Simulation summary

| Compound | Symmetry | Functional | Remark | Formation energy [eV per atom] |
|---|---|---|---|---|
| huntite-type YGa3B4O12 | R32 | RPBE | doubtful: it includes the strain energy of another functional's geometry | -2.22 |
| orthorhombic titanium tantalum vanadium nitride Ti3Ta2VN6 | Amm2 | PET-OMat-S (machine-learned potential) | - | -1.40 |
| hexagonal dysprosium iron germanide Dy2FeGe3 | P6_3/mmc | DFT (PBE) | - | -0.59 |
| orthorhombic ordered In0.25Ga0.5Al0.25Sb | Pmm2 | optB88-vdW | doubtful: it includes the strain energy of another functional's geometry | -0.14 |
| tetragonal niobium telluride Nb5Te4 | I4/m | DFT (r2SCAN) | - | -0.45 |
| monoclinic niobium tungsten vanadium silicide NbW2VSi5 | Cm | DFT (PBEsol) | - | -0.35 |
| orthorhombic ordered Mg0.4Cd0.2Zn0.4Te | Imm2 | DFT (r2SCAN) | - | -0.75 |
| monoclinic tungsten niobium tin sulfide WNb2SnS8 | C2/m | TPSS | doubtful: it includes the strain energy of another functional's geometry | -0.69 |
| tetragonal barium iron niobium oxide Ba2FeNbO6 | P4/mmm | DFT (PBEsol) | not the ground state | -2.58 |
| orthorhombic vanadium titanium niobium silicide VTi2NbSi8 | Amm2 | DFT (r2SCAN) | doubtful: it includes the strain energy of another functional's geometry | -0.42 |
| InGaNSb | P3m1 | DFT (PBE) | - | 0.14 |
| monoclinic lithium tin oxide Li2SnO3 | C2/c | DFT (PBE) | - | -1.86 |